First-principles data

With DFT-r2SCAN, we obtain for lead diselenide (#205) (+2.4% biaxial strain in the (111) plane, other dimensions held) a wavenumber of the lowest-lying optical phonon at the Brillouin zone centre (negative if imaginary) of 13.40 cm-1.